r²SCAN gives CaCu3O4 in Cmmm (-1.5% axial strain along [010] at fixed cross-section) a magnetization M of 0.12 μB/atom.

HSE06 predicts that V2CrRh9 in P4/mmm has a magnetization M of 0.27 μB/atom.

r²SCAN predicts that Mn2CuGe in P4/mmm (spins up-up-down-down) has a magnetization M of 0.00 μB/atom.

PBEsol predicts that V5WFe4 in P4/mmm (remark: doubtful) has a magnetization M of 0.24 μB/atom.

r²SCAN predicts that monoclinic Na2Co2TeO6 has a magnetization M of 0.55 μB/atom.

PBEsol+SOC predicts that Ti2CrIr2NiGa2 in P-4m2 has a magnetization M of 0.13 μB/atom.

LDA predicts that Hf2NbFe4Ge4 in Immm (in the ferromagnetic phase) has a magnetization M of 0.43 μB/atom.

TASK gives Ni2GeO4 in Fd-3m a magnetization M of 0.57 μB/atom.

PBEsol predicts that TlNiAlF6 in P312 (+3.6% biaxial (0001) strain at constant perpendicular cell length) has a magnetization M of 0.22 μB/atom.

DD-RSH-CAM gives Ba2MnB2O6 in C2/m (in the ferromagnetic phase) a magnetization M of 0.45 μB/atom.

PBEsol predicts that CoPd2 in Immm (up-down-up-down spin configuration) has a magnetization M of 0.00 μB/atom.

PBEsol predicts that CrZn in Pm-3m has a magnetization M of 0.00 μB/atom.

PBEsol gives Mg2ScNi9 in R-3m (+1% (0001) biaxial strain) a magnetization M of 0.13 μB/atom.

PBEsol predicts that PtCuF4 in Immm (ε_[100] = +1.5%, uniaxial) has a magnetization M of 0.09 μB/atom.

optB86b-vdW predicts that USn in I41/amd has a magnetization M of 1.23 μB/atom.

PBEsol predicts that HfTaV2O6 in R3 (remark: not the ground state; doubtful: it relaxed to a cell whose proportions differ from the given one's by over 8%) has a magnetization M of 0.39 μB/atom.